Simulation summary

Si-terminated TiSi2(111) surface (C54 structure) dosed in turn with Ti(CH3)Cl3, SiCl4 and H2 during thermal ALD of TiSi2, doses: 10 Pa for 2 s then 100 Pa for 10 s then 100 Pa for 10 s, with 5 s purges / a mean-field microkinetic model on r2SCAN+rVV10//rev-vdW-DF2 (worse than guessing on published processes) (remark: this model missed its lab check; the model has no sink for the precursor's carbon, so any that stays limits growth; saturation is unsure, as dense layers rebuild the surface; no growth of TiSi2, with solid C favoured; that may be false, as this functional puts deposition too far uphill; the outcome rests on a by-product's vapour pressure, which is very unsure) / net growth per cycle (GPC) of Si at 200 °C: 0.00 atoms/nm² / net growth per cycle (GPC) of Ti at 200 °C: 0.00 atoms/nm²
non-crystalline HfO2 with 6.7 surface OH groups per square nanometer, reaction O-[C3H9Si]* + Hf(NMe2)4 → O-Hf(NMe2)3* + [C3H9Si]NMe2 (Hf(NMe2)4 = tetrakis(dimethylamido)hafnium) at a full inhibitor layer of (dimethylamino)trimethylsilane (bound by SiMe3(NMe2) + H* → SiC3H9* + C2H7N; 2.5 per nm²), 1.19 nm² cell, gas at 10 Pa / transition-state theory on ωB97M-V//r2SCAN+rVV10 (remark: not checked against measurements; an unconfirmed saddle; one patch of a glass that a learned potential made; other bonds change too; with estimated vibrations) / log10 of the net rate per site in s⁻¹ at 150 °C, for this reaction in the absence of competing ones: -13.9 / log10 of the net rate per site in s⁻¹ at 250 °C, for this reaction in the absence of competing ones: -12.3 / log10 of the net rate per site in s⁻¹ at 350 °C, for this reaction in the absence of competing ones: -11.2
SiIN(C(CH3)(NCH3))(CH3)_ad → Me-amd_ad + SiI_ad at the Si-terminated (011) surface of MnP-structured RhSi (b < a < c), Me-amd: N,N'-dimethylacetamidinate / RPBE//rev-vdW-DF2 / forward barrier Ea,fwd, referenced to the adsorbed reactant: 0.66 eV
PdBe12 (I4/mmm), r2SCAN structure / r²SCAN / a-axis ρ₀λ figure of merit in the constant-mean-free-path approximation: 24.6 ×10⁻¹⁶ Ω m² / product of bulk resistivity and electron mean free path for current along c, with constant mean free path: 15.8 ×10⁻¹⁶ Ω m² / ρ0λ from the directionally averaged conductivity in the constant-mean-free-path approximation: 20.7 ×10⁻¹⁶ Ω m²
dysprosium oxide (Ia-3), substitutional P impurity at the Dy site, on the 8a site with 6 O neighbours at a mean 2.28 Å / DD-RSH-CAM (remark: the host's gap may be too wide; 4f levels left out) / (2+/0) thermodynamic transition level above the valence band edge: 4.45 eV / (2+/0) thermodynamic transition level below the conduction band edge: 2.29 eV
ZnMe2 adsorbed on hydroxylated wurtzite ZnO(10-10), with 3.0 terminal OH, 3.0 bridging OH and 3.0 H2O per nm², coverage 0.75 per nm², intact / r2SCAN+rVV10 (remark: not checked against measurements) / adsorption energy E_ads (negative = exothermic): -0.62 eV
La2RhSi3 (lanthanum rhodium silicide) (P6/mmm), r2SCAN structure / r2SCAN + spin-orbit coupling + Boltzmann transport with a constant mean free path (remark: not checked against measurements) / orbital MR (B ⊥ I, Bλ = 100 T nm, three-axis average): 4.2 % / orbital MR (B ⊥ I, Bλ = 1000 T nm, three-axis average): 93 % / orbital Δρ/ρ (B ∥ I, three-axis average, Bℓ = 100 T nm): 2.3 % / orbital Δρ/ρ (B ∥ I, three-axis average, Bℓ = 1000 T nm): 33 %
the reaction Ta(CH3O)2(NH3)* → Ta(CH3O)2* + NH3* on N-terminated ε-TaN(10-11) / optB88-vdW//rev-vdW-DF2 (remark: the same calculation in rev-vdW-DF2 missed its lab check; the barrier may be too low, as DFT didn't follow the whole path) / forward barrier Ea,fwd, referenced to the adsorbed reactant: 0.45 eV
bare ruthenium(0001), reaction [C6H17N2Si]* + TiCl4 → Cl* + [C6H17N2Si]TiCl3* at a full inhibitor layer of bis(dimethylamino)dimethylsilane (bound by SiMe2(NMe2)2 → SiC6H17N2* + ½ H2; 1.9 per nm²), 1.57 nm² cell / optB88-vdW//r2SCAN+rVV10 (remark: not checked against measurements) / ΔE_rxn (separated reactants → adsorbed products): -0.69 eV
a Si dangling bond (backed by two Si and one O) near the interface of Al2O3 on Si(001), 0.6 Å into the Si from interface 2, the lower (001) face of Si against Al2O3, total charge 0, reaction: Si• + H2O → Si-OH + H / LC-ωPBE (remark: one path at one site in one model; the molecule starts bonded to another atom; the released atom ends up bonded, not free; an end point may not be fully relaxed; not checked against measurements) / EIS − E(DB⁰) − E(H2O, gas): -0.93 eV
lanthanum-doped wurtzite Al0.83Sc0.17N (8.33% of cation sites), stress-free, one quasi-random Al36Sc8La4N48 cell / HSE (remark: this method missed its lab check) / calculated band gap (counting any defect levels): 3.79 eV
the gas-phase dissociative ionization e⁻ + HfH2 → HfH⁺ + H + 2 e⁻ / ωB97M-V//ωB97X-D3(BJ) (remark: not checked against measurements; spin-contaminated) / thermochemical threshold at 0 K: 9.66 eV
low-density a-InGaZnO4 model with ρ = 5.53 g·cm⁻³, Ga atom (bonded to 5 O; 3.87 Å from the defect) at an O vacancy holding one H (charge +1; as H on metal; the missing O was bonded to 2 In and 1 Ga; nearest metals In at 2.0 Å, In at 2.2 Å, Ga at 2.9 Å, Ga at 3.1 Å and Zn at 3.2 Å) / HSE06 on r2SCAN geometries (remark: such values missed their lab check; a learned potential made the glass) / ⁷¹Ga quadrupole coupling constant (C_Q): 23.9 MHz
gas-phase reaction W(NtBu)2Cl2 → W(NtBu)2Cl + Cl / a collision-limit estimate on ωB97M(2)//PBE0-D3(BJ) (remark: not checked against measurements) / log10 of an upper bound on the high-pressure rate constant in s⁻¹ at 200 °C: -31.2 / log10 of an upper bound on the high-pressure rate constant in s⁻¹ at 300 °C: -22.7 / log10 of an upper bound on the high-pressure rate constant in s⁻¹ at 400 °C: -16.6
aqueous cleavage of the Si-Si bond of SiH3-SiH3 (a cluster model of silicon) by F⁻ with NH4⁺, 3 further explicit waters, etchant at 1 mol/L, its parts already together, associative path / LC-ωPBE-D3(BJ)/SMD//B3LYP-D4 (remark: this method missed its lab check) / ΔG(separated reactants → reactant complex) at 25 °C: 28.9 kJ/mol / G_rel of the 1st TS (forming Si–F bond, 25 °C, zero at separated reactants): 68.8 kJ/mol / free-energy difference at 25 °C (first intermediate, an adduct, minus separated reactants): 63.3 kJ/mol / free energy of intermediate 2, with the bond cleaved and a new group on the centre, relative to the isolated reactants at 25 °C: 108.9 kJ/mol / Gibbs free energy of intermediate 3 (bond cleaved, new group on the central atom) relative to the separated reactants at 25 °C: 108.4 kJ/mol / relative Gibbs energy of TS4 (hydrogen transfer, 25 °C, separated reactants taken as zero): 104.9 kJ/mol
clean (111) surface of copper, surface Cu atom (bonded to 9 Cu, and to Br of the adsorbate; level with the adsorbate-free surface's top heavy atom; one of 3 alike) beside adsorbed atomic Br, coverage 1.14 per nm² / PBEsol ΔSCF on r2SCAN+rVV10 geometries / binding energy of the Cu 2p3/2 photoemission line (zero at the Fermi level, calibrated using one measured line): 932.61 eV / Cu 2p3/2 chemical shift referenced to the substrate's own Cu 2p3/2 line: -0.21 eV
gaseous MoCp(CO), name: carbonyl(cyclopentadienyl)molybdenum / B2GP-PLYP-D3(BJ)//ωB97X-D3(BJ) (remark: a ground state's spin is unsure; spin-contaminated) / VIE: 6.66 eV
gaseous dmap⁺, rearranged, cation of: 1-dimethylamino-2-propoxyl radical / ωB97M-V//ωB97X-D3(BJ) / ground state multiplicity M: 1
the reaction CH3C(O)CHCHCHCH* → CH3C(O)CHCHCHC* + H* on Rh(211) / harmonic transition-state theory on RPBE//rev-vdW-DF2 / base-10 logarithm of the forward reaction rate constant in s⁻¹ at 200 °C: 8.4 / base-10 logarithm of the forward reaction rate constant in s⁻¹ at 300 °C: 9.2 / base-10 logarithm of the forward reaction rate constant in s⁻¹ at 400 °C: 9.8 / lg(k_rev/s⁻¹) at 300 °C, site-normalised, unit coverages: 2.6
metathesis reaction MoI4 + Si2H6 → MoHI3 + SiH3SiH2I in the gas phase / PBE0-D3(BJ)//ωB97X-D3(BJ) (remark: not checked against measurements) / H(products) − H(reactants) at 298 K: 50.6 kJ/mol
Ti substituting for Al at the metastable form of the Σ5 (310)[001] symmetric tilt grain boundary in θ-CuAl2, one solute atom per 0.91 nm² / RPBE (remark: not checked against measurements) / impurity segregation energy at the most favourable site with respect to a substitutional lattice site in bulk CuAl2 (negative = exothermic): -0.73 eV
La-substituted polar orthorhombic Hf0.5Zr0.5O2 with La on 6.25% of cation sites and 1.56% of the O sites vacant to compensate it, (111) film at -3% biaxial strain, one quasi-random Hf15Zr15La2O63 cell, single domain, axis 1 the long one and 3 along the polarization as counted from fluorite / GGA-PBEsol (remark: not checked against measurements) / C11: 383 GPa / C22: 375 GPa / C33: 378 GPa / C23: 136 GPa / C13: 143 GPa / C12: 167 GPa
an adlayer of atomic Ni on Si-terminated NiSi2(111), 1.15 nm² cell / rev-vdW-DF2 (remark: not checked against measurements; the surface itself rearranges) / mean formation energy per adsorbate at 13.0 per nm², against Ni(s): -0.29 eV / mean formation energy per adsorbate at 15.6 per nm², against Ni(s): -0.30 eV / mean formation energy per adsorbate at 16.5 per nm², against Ni(s): -0.25 eV / mean formation energy per adsorbate at 18.2 per nm², against Ni(s): -0.17 eV
an isolated pair of neutral Zr and Re atoms, lowest electronic state found, relative to the separate atoms / scalar-relativistic LDA (remark: not checked against measurements) / potential energy of interaction with the atoms 0.35 Å apart: 10068.9 eV / potential energy of interaction with the atoms 0.4 Å apart: 6910.4 eV / potential energy of interaction with the atoms 0.45 Å apart: 4846.3 eV / potential energy of interaction with the atoms 0.5 Å apart: 3417.9 eV / potential energy of interaction with the atoms 0.6 Å apart: 1802.3 eV / potential energy of interaction with the atoms 0.7 Å apart: 1027.1 eV